Calculated properties

Within r²SCAN, a Zn atom (neighbours O at 1.93, 1.98, 2.02 and 2.07 Å; nearest metal Zn at 2.77 Å; 5.26 Å from the defect) at an O vacancy (charge +1; the missing O was bonded to 4 Zn; nearest metals Zn at 1.7 Å, Zn at 1.9 Å, Zn at 2.1 Å, Zn at 2.5 Å and Zn at 3.4 Å) in a-GaZnO (Ga:Zn = 1:5) (remark: not checked against measurements; a learned potential made the glass; the isotropic part lacks core polarization; this form is never the stable one in HSE06) is found to have a contact hyperfine coupling to the Zn-67 nucleus of 5.1 MHz, a principal ⁶⁷Zn hyperfine coupling constant of smallest magnitude of 4.5 MHz, a zinc-67 principal hyperfine parameter A of intermediate magnitude of 4.7 MHz and a largest-magnitude principal component of the zinc-67 hyperfine interaction of 6.2 MHz.
A Zn atom (neighbours O at 2.00, 2.01, 2.01 and 2.02 Å; nearest metal Zn at 3.09 Å; 4.97 Å from the defect) at an O vacancy (charge +1; the missing O was bonded to 1 Ga and 3 Zn; nearest metals Ga at 1.7 Å, Zn at 1.8 Å, Zn at 2.6 Å, Zn at 2.6 Å and Zn at 3.5 Å) in amorphous Ga-Zn oxide (Ga:Zn = 1:2) was studied in HSE06 on r2SCAN geometries (remark: not checked against measurements; a learned potential made the glass; the isotropic part lacks core polarization; this form is never the stable one in HSE06), where its contact hyperfine coupling to the Zn-67 nucleus equals 11.0 MHz, its principal ⁶⁷Zn hyperfine coupling constant of smallest magnitude equals 10.3 MHz, its zinc-67 principal hyperfine parameter A of intermediate magnitude equals 10.4 MHz and its largest-magnitude principal component of the zinc-67 hyperfine interaction equals 12.3 MHz.
Within LAK on r2SCAN geometries, a Zn atom (neighbours O at 1.98, 1.99, 2.12, 2.12 and 2.27 Å; nearest metal Zn at 2.85 Å; 2.8 Å from the defect) at interstitial H (charge 0; as H on metal; nearest metals Zn at 1.7 Å, Ga at 1.9 Å, Ga at 2.6 Å, Zn at 2.8 Å and Ga at 3.4 Å) in a-GaZnO (Ga:Zn = 2:1) (remark: a learned potential made the glass; the structure isn't a minimum in HSE06; the isotropic part lacks core polarization; this form is never the stable one in HSE06) is found to have a contact hyperfine coupling to the Zn-67 nucleus of -6.2 MHz, a principal ⁶⁷Zn hyperfine coupling constant of smallest magnitude of -6.0 MHz, a zinc-67 principal hyperfine parameter A of intermediate magnitude of -6.2 MHz and a largest-magnitude principal component of the zinc-67 hyperfine interaction of -6.5 MHz.
Within r²SCAN, a Zn atom (neighbours O at 1.91, 1.93, 1.97 and 2.09 Å; nearest metal Ga at 3.06 Å; 4.44 Å from the defect) at an O vacancy holding one H (charge 0; as H on metal; the missing O was bonded to 2 Ga and 1 Zn; nearest metals Ga at 1.9 Å, Zn at 2.5 Å, Ga at 2.9 Å, Ga at 3.0 Å and In at 3.6 Å) in non-crystalline InGaZnO4 (remark: not checked against measurements; a learned potential made the glass; the isotropic part lacks core polarization; this form is never the stable one in HSE06) is found to have a contact hyperfine coupling to the Zn-67 nucleus of 11.7 MHz, a principal ⁶⁷Zn hyperfine coupling constant of smallest magnitude of 11.1 MHz, a zinc-67 principal hyperfine parameter A of intermediate magnitude of 11.2 MHz and a largest-magnitude principal component of the zinc-67 hyperfine interaction of 12.9 MHz.
Within HSE06 on r2SCAN geometries, a Zn atom (neighbours O at 1.97, 2.00, 2.02, 2.08 and 2.10 Å; nearest metal Ga at 2.96 Å; 7.36 Å from the defect) at interstitial H (charge 0; as H on metal; nearest metals Ga at 1.8 Å, In at 2.0 Å, Zn at 2.4 Å, In at 2.5 Å and Ga at 2.8 Å) in non-crystalline In–Ga–Zn oxide with [In]:[Ga]:[Zn] = 3:2:1 (remark: a learned potential made the glass; the structure isn't a minimum in HSE06; the isotropic part lacks core polarization; this form is never the stable one in HSE06) is found to have a contact hyperfine coupling to the Zn-67 nucleus of -44.0 MHz, a principal ⁶⁷Zn hyperfine coupling constant of smallest magnitude of -36.5 MHz, a zinc-67 principal hyperfine parameter A of intermediate magnitude of -37.2 MHz and a largest-magnitude principal component of the zinc-67 hyperfine interaction of -58.3 MHz.
A Zn atom (neighbours O at 1.88, 1.95, 2.03 and 2.05 Å; nearest metal Zn at 2.79 Å; 4.51 Å from the defect) at an O vacancy (charge +1; the missing O was bonded to 3 Ga; nearest metals Ga at 1.7 Å, Ga at 1.7 Å, Zn at 3.1 Å, Ga at 3.3 Å and Zn at 3.3 Å) in non-crystalline In–Ga–Zn oxide with [In]:[Ga]:[Zn] = 1:3:2 was studied in HSE06 on r2SCAN geometries (remark: not checked against measurements; a learned potential made the glass; the isotropic part lacks core polarization; this form is never the stable one in HSE06), where its contact hyperfine coupling to the Zn-67 nucleus equals 9.0 MHz, its principal ⁶⁷Zn hyperfine coupling constant of smallest magnitude equals 8.1 MHz, its zinc-67 principal hyperfine parameter A of intermediate magnitude equals 8.3 MHz and its largest-magnitude principal component of the zinc-67 hyperfine interaction equals 10.7 MHz.
Within HSE06 on r2SCAN geometries, a Zn atom (neighbours O at 1.88, 1.90 and 1.99 Å; nearest metal Zn at 2.75 Å; 2.03 Å from the defect) at an O vacancy (charge +1; the missing O was bonded to 2 In and 2 Zn; nearest metals In at 2.0 Å, Zn at 2.0 Å, In at 2.5 Å, Zn at 2.6 Å and Zn at 3.5 Å) in non-crystalline In–Ga–Zn oxide with [In]:[Ga]:[Zn] = 1:1:2 (remark: not checked against measurements; a learned potential made the glass; the isotropic part lacks core polarization; this form is never the stable one in HSE06) is found to have a contact hyperfine coupling to the Zn-67 nucleus of -8.2 MHz, a principal ⁶⁷Zn hyperfine coupling constant of smallest magnitude of 0.3 MHz, a zinc-67 principal hyperfine parameter A of intermediate magnitude of -10.1 MHz and a largest-magnitude principal component of the zinc-67 hyperfine interaction of -14.8 MHz.
Within r²SCAN, a Zn atom (neighbours O at 1.91, 1.95 and 1.96 Å; H at 1.73 Å; nearest metal Zn at 2.97 Å; 1.73 Å from the defect) at interstitial H (charge 0; as H on metal; nearest metals Zn at 1.7 Å, Zn at 1.7 Å, Zn at 2.4 Å, Zn at 2.7 Å and Zn at 2.8 Å) in a-InZnO (In:Zn = 1:5) (remark: a learned potential made the glass; the isotropic part lacks core polarization; this form is never the stable one in HSE06) is found to have a contact hyperfine coupling to the Zn-67 nucleus of -29.9 MHz, a principal ⁶⁷Zn hyperfine coupling constant of smallest magnitude of -16.3 MHz, a zinc-67 principal hyperfine parameter A of intermediate magnitude of -30.6 MHz and a largest-magnitude principal component of the zinc-67 hyperfine interaction of -42.7 MHz.
Within LAK on r2SCAN geometries, a Zn atom (neighbours O at 1.93, 1.93, 2.03 and 2.10 Å; nearest metal Ga at 2.74 Å; 2.23 Å from the defect) at an O vacancy (charge +1; the missing O was bonded to 2 In, 1 Ga and 1 Zn; nearest metals In at 1.9 Å, Zn at 2.2 Å, In at 2.4 Å, Ga at 2.6 Å and Ga at 3.7 Å) in non-crystalline In–Ga–Zn oxide with [In]:[Ga]:[Zn] = 2:3:1 (remark: not checked against measurements; a learned potential made the glass; it may ionize in a larger cell; the isotropic part lacks core polarization; this form is never the stable one in HSE06) is found to have a contact hyperfine coupling to the Zn-67 nucleus of 19.4 MHz, a principal ⁶⁷Zn hyperfine coupling constant of smallest magnitude of 16.4 MHz, a zinc-67 principal hyperfine parameter A of intermediate magnitude of 18.4 MHz and a largest-magnitude principal component of the zinc-67 hyperfine interaction of 23.5 MHz.
Within r²SCAN, a Zn atom (neighbours O at 1.87, 2.00, 2.12, 2.18 and 2.33 Å; nearest metal Zn at 2.88 Å; 2.84 Å from the defect) at interstitial H (charge 0; as H on metal; nearest metals Zn at 1.7 Å, Zn at 1.7 Å, Ga at 2.8 Å, Zn at 2.8 Å and Zn at 3.1 Å) in non-crystalline In–Ga–Zn oxide with [In]:[Ga]:[Zn] = 1:3:6 (remark: a learned potential made the glass; the structure isn't a minimum in HSE06; the isotropic part lacks core polarization; this form is never the stable one in HSE06) is found to have a contact hyperfine coupling to the Zn-67 nucleus of -5.6 MHz, a principal ⁶⁷Zn hyperfine coupling constant of smallest magnitude of -4.9 MHz, a zinc-67 principal hyperfine parameter A of intermediate magnitude of -5.7 MHz and a largest-magnitude principal component of the zinc-67 hyperfine interaction of -6.2 MHz.
Within HSE06 on r2SCAN geometries, a Zn atom (neighbours O at 1.92, 1.94 and 2.04 Å; H at 1.84 Å; nearest metal Ga at 2.89 Å; 1.84 Å from the defect) at an O vacancy holding one H (charge 0; as H on metal; the missing O was bonded to 2 Ga and 2 Zn; nearest metals Ga at 1.6 Å, Ga at 1.7 Å, Zn at 2.1 Å, Zn at 2.4 Å and Zn at 2.9 Å) in a-GaZnO (Ga:Zn = 1:1) (remark: not checked against measurements; a learned potential made the glass; the isotropic part lacks core polarization; this form is never the stable one in HSE06) is found to have a contact hyperfine coupling to the Zn-67 nucleus of 37.2 MHz, a principal ⁶⁷Zn hyperfine coupling constant of smallest magnitude of 33.7 MHz, a zinc-67 principal hyperfine parameter A of intermediate magnitude of 34.5 MHz and a largest-magnitude principal component of the zinc-67 hyperfine interaction of 43.2 MHz.
Within LAK on r2SCAN geometries, a Zn atom (neighbours O at 1.97, 2.00, 2.06 and 2.16 Å; H at 1.66 Å; nearest metal Zn at 2.63 Å; 1.66 Å from the defect) at interstitial H (charge 0; as H on metal; nearest metals Zn at 1.7 Å, Ga at 3.0 Å, Zn at 3.4 Å, In at 3.4 Å and In at 3.5 Å) in non-crystalline In–Ga–Zn oxide with [In]:[Ga]:[Zn] = 2:1:2 (remark: a learned potential made the glass; the structure isn't a minimum in HSE06; the isotropic part lacks core polarization; this form is never the stable one in HSE06) is found to have a contact hyperfine coupling to the Zn-67 nucleus of -11.9 MHz, a principal ⁶⁷Zn hyperfine coupling constant of smallest magnitude of 18.4 MHz, a zinc-67 principal hyperfine parameter A of intermediate magnitude of -25.2 MHz and a largest-magnitude principal component of the zinc-67 hyperfine interaction of -28.9 MHz.
Within LAK on r2SCAN geometries, a Zn atom (neighbours O at 1.93, 1.97 and 2.03 Å; nearest metal Zn at 2.89 Å; 1.68 Å from the defect) with the most spin in its sphere at an O vacancy (charge +1; the missing O was bonded to 1 In and 3 Zn; nearest metals Zn at 1.7 Å, Zn at 1.9 Å, In at 2.1 Å, Zn at 2.5 Å and Ga at 3.6 Å) in amorphous In-Ga-Zn oxide (In:Ga:Zn = 1:1:4) (remark: not checked against measurements; a learned potential made the glass; it may ionize in a larger cell; the isotropic part lacks core polarization; this form is never the stable one in HSE06) is found to have a contact hyperfine coupling to the Zn-67 nucleus of 234 MHz, a principal ⁶⁷Zn hyperfine coupling constant of smallest magnitude of 223 MHz, a zinc-67 principal hyperfine parameter A of intermediate magnitude of 228 MHz and a largest-magnitude principal component of the zinc-67 hyperfine interaction of 251 MHz.
Within HSE06 on r2SCAN geometries, a Zn atom (neighbours O at 1.91, 1.94 and 2.04 Å; nearest metal In at 2.79 Å; 1.73 Å from the defect) at an O vacancy (charge +1; the missing O was bonded to 2 In and 2 Zn; nearest metals Zn at 1.7 Å, In at 2.1 Å, Zn at 2.3 Å, In at 2.4 Å and In at 3.8 Å) in amorphous In-Ga-Zn oxide (In:Ga:Zn = 3:1:1) (remark: not checked against measurements; a learned potential made the glass; it may ionize in a larger cell; the isotropic part lacks core polarization; this form is never the stable one in HSE06) is found to have a contact hyperfine coupling to the Zn-67 nucleus of 171 MHz, a principal ⁶⁷Zn hyperfine coupling constant of smallest magnitude of 160 MHz, a zinc-67 principal hyperfine parameter A of intermediate magnitude of 163 MHz and a largest-magnitude principal component of the zinc-67 hyperfine interaction of 189 MHz.
Within r²SCAN, a Zn atom (neighbours O at 1.89, 2.01, 2.02, 2.07 and 2.41 Å; nearest metal Zn at 2.72 Å; 4.25 Å from the defect) at an O vacancy (charge +1; the missing O was bonded to 2 Ga and 1 Zn; nearest metals Ga at 1.6 Å, Zn at 2.6 Å, Ga at 2.7 Å, Ga at 2.9 Å and Ga at 3.1 Å) in non-crystalline In–Ga–Zn oxide with [In]:[Ga]:[Zn] = 1:2:1 (remark: not checked against measurements; a learned potential made the glass; the isotropic part lacks core polarization; this form is never the stable one in HSE06) is found to have a contact hyperfine coupling to the Zn-67 nucleus of 9.3 MHz, a principal ⁶⁷Zn hyperfine coupling constant of smallest magnitude of 8.7 MHz, a zinc-67 principal hyperfine parameter A of intermediate magnitude of 9.3 MHz and a largest-magnitude principal component of the zinc-67 hyperfine interaction of 10.1 MHz.
A Zn atom (neighbours O at 1.89, 1.96 and 2.01 Å; nearest metal In at 2.86 Å; 2.28 Å from the defect) at an O vacancy (charge +1; the missing O was bonded to 4 Zn; nearest metals Zn at 1.9 Å, Zn at 2.1 Å, Zn at 2.3 Å, Zn at 2.4 Å and Zn at 3.4 Å) in amorphous In-Zn oxide (In:Zn = 1:3) was studied in LAK on r2SCAN geometries (remark: not checked against measurements; a learned potential made the glass; the structure isn't a minimum in HSE06; it may ionize in a larger cell; the isotropic part lacks core polarization; this form is never the stable one in HSE06), where its contact hyperfine coupling to the Zn-67 nucleus equals 16.4 MHz, its principal ⁶⁷Zn hyperfine coupling constant of smallest magnitude equals 11.9 MHz, its zinc-67 principal hyperfine parameter A of intermediate magnitude equals 14.8 MHz and its largest-magnitude principal component of the zinc-67 hyperfine interaction equals 22.6 MHz.
A Zn atom (neighbours O at 1.92, 1.93, 1.97 and 1.97 Å; nearest metal Ga at 2.93 Å; 4.37 Å from the defect) at an O vacancy holding one H (charge 0; as H on metal; the missing O was bonded to 2 In, 1 Ga and 1 Zn; nearest metals Zn at 2.1 Å, In at 2.2 Å, In at 2.2 Å, Ga at 2.2 Å and Zn at 3.4 Å) in non-crystalline In–Ga–Zn oxide with [In]:[Ga]:[Zn] = 2:1:3 was studied in HSE06 on r2SCAN geometries (remark: not checked against measurements; a learned potential made the glass; the isotropic part lacks core polarization; this form is never the stable one in HSE06), where its contact hyperfine coupling to the Zn-67 nucleus equals -9.7 MHz, its principal ⁶⁷Zn hyperfine coupling constant of smallest magnitude equals -9.4 MHz, its zinc-67 principal hyperfine parameter A of intermediate magnitude equals -9.6 MHz and its largest-magnitude principal component of the zinc-67 hyperfine interaction equals -10.2 MHz.
A Zn atom (neighbours O at 1.83, 1.89 and 2.00 Å; H at 1.69 Å; nearest metal Zn at 2.65 Å; 1.69 Å from the defect) at an O vacancy holding two H (charge +1; as two H on metals; the missing O was bonded to 2 In, 1 Ga and 1 Zn; nearest metals In at 2.1 Å, In at 2.1 Å, Ga at 2.3 Å, Zn at 2.8 Å and Ga at 3.3 Å) in non-crystalline In–Ga–Zn oxide with [In]:[Ga]:[Zn] = 3:1:2 was studied in r²SCAN (remark: a learned potential made the glass; the isotropic part lacks core polarization; this form is never the stable one in HSE06), where its contact hyperfine coupling to the Zn-67 nucleus equals -65.9 MHz, its principal ⁶⁷Zn hyperfine coupling constant of smallest magnitude equals -46.5 MHz, its zinc-67 principal hyperfine parameter A of intermediate magnitude equals -63.7 MHz and its largest-magnitude principal component of the zinc-67 hyperfine interaction equals -87.6 MHz.